r2SCAN predicts that intermetallic In2Ga7Sn in Cmmm has a resistivity times mean free path along worst axis of 14.5 ×10⁻¹⁶ Ω m².
r2SCAN gives La2Mg4RuAg in Amm2 a reflectance (450 nm) of 54 %, a reflectance (550 nm) of 57 %, a reflectance (633 nm) of 60 % and a reflectance (650 nm) of 60 %.
r2SCAN+U gives zinc vanadium oxide (ZnV2O4) in I4_1/a an electron effective mass of 13.00 m_e.
r2SCAN gives manganese rhodium phosphide (Mn3RhP2) in Pmc2_1 a mean Bader charge (Mn) of 0.82 e, a mean Bader charge (Rh) of -0.47 e and a mean Bader charge (P) of -0.99 e.